Simulation summary

| Crystal | Space group | System | Functional | Remark | Result |
|---|---|---|---|---|---|
| non-crystalline In–Ga–Zn oxide with [In]:[Ga]:[Zn] = 3:1:1 | - | O atom (bonded to 1 In and 2 Ga; 2.60 Å from the defect) at an O vacancy with one H 2.8 Å away (charge -1; as H on metal; the missing O was bonded to 3 In and 1 Ga; the metals nearest to the vacant site are Ga at 1.4 Å, In at 2.0 Å, In at 2.5 Å, In at 3.6 Å and Ga at 3.9 Å) | LAK on r2SCAN geometries | such values missed their lab check; a learned potential made the glass; metals trap two of the electrons, and in HSE06 such forms are almost never as stable as charge +1 | quadrupole coupling C_Q of ¹⁷O 5.76 MHz |
| the aqueous cleavage of the Si-N bond of Si(OH)3-N(CH3)SiH3 (a cluster model of SiCN) by H3PO4 | - | 3 further explicit waters, etchant at 1 mol/L, associative path | PBE0-D3(BJ)/SMD//B3LYP-D4 | this method missed its lab check; a structure keeps a stray imaginary mode | Gibbs energy of the second transition state relative to the separated reactants (Si-N breaks, 25 °C) 11.3 kJ/mol |
| non-crystalline In–Ga–Zn oxide with [In]:[Ga]:[Zn] = 5:1:3 | - | O atom (bonded to 3 In and 1 Zn; 3.58 Å from the defect) at interstitial H (charge -1; as H on metal; nearest metals Zn at 1.7 Å, In at 1.9 Å, In at 2.7 Å, In at 3.3 Å and Ga at 3.3 Å) | LAK on r2SCAN geometries | such values missed their lab check; a learned potential made the glass; usually not the lowest form at this charge | quadrupole coupling C_Q of ¹⁷O 1.53 MHz |
| bare Ir(111) slab | - | C atom (bonded to 3 H and C) of intact adsorbed HNEtMe, coverage 0.98 per nm² | r2SCAN ΔSCF on r2SCAN+rVV10 geometries | not checked against measurements | core-level C 1s binding-energy shift (relative to C bonded to 3 H and C in gaseous HNEtMe, after adding the adsorbate-free surface's work function) -0.58 eV; initial-state part of the C 1s shift (relative to C bonded to 3 H and C in gaseous HNEtMe, after adding the adsorbate-free surface's work function) 1.66 eV; final-state (screening) part of the C 1s shift (relative to C bonded to 3 H and C in gaseous HNEtMe, after adding the adsorbate-free surface's work function) -2.24 eV |
| hydroxylated (101) face of α-cristobalite SiO₂ with 4.9 OH nm⁻² present as single silanols | - | band of the C-C stretch of CH3 bonded to C (mixed with the skeletal bend at C bonded to three C and Hf; one mode per cell) at the reacting site after the step O-H* + Hf(MeCp)2Me(OMe) → O-Hf(MeCp)2(OMe)* + CH4, 1.6 nm² cell | rev-vdW-DF2 | the product may have lower forms | mean length of the stretching bonds 1.495 Å |
| SiO₂/4H-SiC(11-20) | - | O atom (bonded to 1 C at 1.45 Å and 1 Si at 1.68 Å with an angle of 118°; 2.3 Å from the defect's centre; 0.5 Å into the amorphous SiO2 from the interface) at an O vacancy (charge 0; 0.6 Å into the amorphous SiO2 from the interface) in a stack | HSE06 | one small model of the interface | intrinsic-atomic-orbital (IAO) charge of O (ground state) -0.65 e |
| AlSb (F-43m) with Ge on 1.56% of the Al sites (2.7×10²⁰ cm⁻³) | - | periodic array of neutral dopants, at the undoped r2SCAN+rVV10 lattice, no spin-orbit coupling | LAK on r2SCAN geometries | not checked against measurements; one dopant per cell can't show mixed charge states | number of free carriers per dopant in the host's bands 0.00 |
| bixbyite In2O3 | Ia-3 | Zr on In's site next to interstitial O, in its lowest form at each charge | HSE06 | the pair may not be bound; the supercell may bias an open shell's anisotropy; not checked against measurements | lowest principal value of the elastic dipole (positive if it expands the crystal) (charge +2, Fermi level at the valence band top) 8.7 eV; middle principal value of the elastic dipole (positive if it expands the crystal) (charge +2, Fermi level at the valence band top) 9.7 eV; highest principal value of the elastic dipole (positive if it expands the crystal) (charge +2, Fermi level at the valence band top) 14.7 eV |
| Nb substituted at the Ti position in non-crystalline TiB₂ | - | mean over sites | r²SCAN | not checked against measurements; a learned potential made the glass | substitution energy (against bulk Nb and bulk Ti) 0.56 eV |
| amorphous In-Zn-O with In:Zn = 1:2 | - | O atom (bonded to 3 In and 1 Zn; 3.20 Å from the defect) at an O vacancy (charge +2; the missing O was bonded to 1 In and 3 Zn; nearest metals Zn at 1.6 Å, Zn at 2.2 Å, Zn at 2.2 Å, In at 3.2 Å and In at 3.3 Å) | r²SCAN | such values missed their lab check; a learned potential made the glass; includes a lasting rearrangement of the glass | quadrupole coupling C_Q of ¹⁷O 2.78 MHz; field-gradient asymmetry η 0.16 |
| the reaction N2H4* → NH2NH* + H* on Rh(211) precovered with 1.7 hfac per nm² | - | 1.78 nm² cell, hfac: hexafluoroacetylacetonate | r2SCAN+rVV10//rev-vdW-DF2 | the same calculation in rev-vdW-DF2 missed its lab check on clean surfaces' barriers; the layer rearranges into a higher form than its reference, and a lower one may exist; the layer has a lower arrangement that the search missed; the barrier may be too high, as the path starts above the reactants' lowest state; the search may have missed a lower arrangement of the layer; the slab's lower magnetic state isn't used | activation barrier from the adsorbed reactant 1.42 eV; reverse activation barrier from the separately adsorbed products 1.34 eV |
| Al2 Sc1 | Fd-3m | unsupported nanowire of diameter 0.46 nm with its axis along [110], made, 5 atoms per repeat, as Al3Sc2, 300 K, current along the wire | RPBE on rescaled r2SCAN geometries | not checked against measurements | ballistic conductance (Fermi level shifted by -0.2 eV) 1.12 G₀; ballistic conductance (Fermi level shifted by -0.1 eV) 0.969 G₀; ballistic conductance (Fermi level shifted by +0.1 eV) 1.33 G₀; ballistic conductance (Fermi level shifted by +0.2 eV) 1.31 G₀ |